{"compound": "bare RuAl(110)", "system": "surface Ru atom (bonded to H, 6 Al and 4 Ru, and to 2 B of the adsorbate; 0.2 Å above the adsorbate-free surface's top heavy atom) beside reacted B2H6 (split into B2H4 (on Ru) and 2 × H (on Ru)), coverage 1.00 per nm²", "method": "r2SCAN ΔSCF on r2SCAN+rVV10 geometries", "remark": "its lab check passed, but had no case like this; other products may be lower", "ruthenium 3d5/2 core-electron binding energy shift (ΔCEBE) from the same level in the substrate [eV]": 0.64, "initial-state part of BE(Ru 3d5/2) − BE(substrate Ru 3d5/2) [eV]": 0.53, "core-hole screening contribution to the Ru 3d5/2 BE shift relative to the substrate signal [eV]": 0.11}